Simulation summary

Bis(cyclopentadienyl)ruthenium adsorbed on a full inhibitor layer of (dimethylamino)trimethylsilane (bound by SiMe3(NMe2) + H* → SiC3H9* + C2H7N; 0.7 per nm²) on SiOCH, modeled as methylated amorphous SiO<sub>2</sub> with 2.8 Si-CH<sub>3</sub> and 1.4 OH per nm² (1.45 nm² cell) was studied in r²SCAN+rVV10 (remark: not checked against measurements; one patch of a glass that a learned potential made; the slab may have a lower form), where its molecular E<sub>ads</sub>, negative for exothermic adsorption equals -0.61 eV.
Within r²SCAN+rVV10, (cyclopentadienyl)tris(dimethylamido)hafnium adsorbed on a full inhibitor layer of 1,3-dimethylimidazol-2-ylidene (bound by IMe → C5H7N2* + ½ H2; 3.4 per nm²) on bare W(110) (1.48 nm² cell) (remark: not checked against measurements) is found to have a molecular E<sub>ads</sub>, negative for exothermic adsorption of -0.84 eV.
Within optB88-vdW//r²SCAN+rVV10, tricarbonyl(trimethylenemethane)ruthenium adsorbed on a full inhibitor layer of HCOOH (bound by HCOOH + NH2* → CHO2* + NH3; 4.3 per nm²) on amorphous Si<sub>3</sub>N<sub>4</sub> surface with 4.3 NH<sub>2</sub> nm⁻² and 4.3 NH nm⁻² (1.16 nm² cell) (remark: not checked against measurements; one patch of a glass that a learned potential made; the slab has a lower form) is found to have a molecular E<sub>ads</sub>, negative for exothermic adsorption of -0.79 eV.
(cyclopentadienyl)tris(dimethylamido)hafnium adsorbed on a full inhibitor layer of butanoic acid (bound by nPrCOOH → C4H7O2* + ½ H2; 6.3 per nm²), less one molecule per cell, on clean Ru(0001) (1.57 nm² cell) was studied in optB88-vdW//r²SCAN+rVV10 (remark: not checked against measurements), where its molecular E<sub>ads</sub>, negative for exothermic adsorption equals -0.83 eV.
MoO2Cl2 adsorbed on a full inhibitor layer of isopropanol (bound by iPrOH + OH* → C3H7O* + H2O; 3.6 per nm²) on amorphous Al<sub>2</sub>O<sub>3</sub> with 7.2×10¹⁴ OH/cm² (1.11 nm² cell) was studied in optB88-vdW//r²SCAN+rVV10 (remark: not checked against measurements; one patch of a glass that a learned potential made; the slab has a lower form), where its molecular E<sub>ads</sub>, negative for exothermic adsorption equals -0.58 eV.